At the DFT-r2SCAN level, Zr2InC MAX phase (P63/mmc) shows a modulus of rigidity of 88.9 GPa, an E-modulus of 216 GPa, a Poisson's ratio of 0.22, a mass density of 6.98 g/cm3, a bulk modulus (K) of 126 GPa and a universal anisotropy index A^U of 0.06. When it is measured, the density is 7.1 g/cm³ (theoretical density from lattice parameters) and the bulk modulus is 127 GPa (MAX phase).
At the r²SCAN+rVV10 level, Rb2CuInCl6 (Fm-3m) shows an energy separation between the two highest valence bands of 0.00 eV.